Simulation summary

Calculations on a Cr-for-Si substitution in α-quartz SiO2 (in its lowest form at each charge) with r2SCAN (remark: the supercell may bias an open shell's anisotropy; not checked against measurements) yield a biaxial strain coefficient of the formation energy, (001) plane, tensile strain positive, charge state q = 0 of -22 meV/%, a strain derivative of the defect formation energy for uniaxial stress along [100] (tensile strain positive), charge state 0, minimum over defect orientations of -14 meV/% and a highest slope of formation energy vs. tensile strain among defect orientations, uniaxial stress along [100], charge 0 of 0 meV/%.